compound; space group; case; theory; result
Ba2LaAgTi4O12; No. 139; -; HSE06; net magnetization 0.00 μ_B/atom
Hf6CN3; No. 6; -; r²SCAN; "shear modulus 138 GPa; Young's modulus E 341 GPa"
BaRu3O6; No. 63; (113)-oriented surface; r²SCAN; surface energy 1.07 J/m2
Ca3Sc2S5; No. 12; -; r²SCAN+rVV10; "density 3.03 g cm⁻³; formation energy with respect to competing phases 47 meV atom⁻¹"